Simulation summary

PET-OMat-S (machine-learned potential) predicts that half-Heusler MnCoTe (ε_[111] = +1.5%, uniaxial) has an energy relative to the unstrained cell of 1.369 meV/atom and a uniaxial stress, positive in tension of 1.783 GPa.
DFT-HSE06 gives Ta$_{5}$V (P4/mmm) a density of states within about 0.2 eV of the Fermi level of 1.127 states/eV per atom.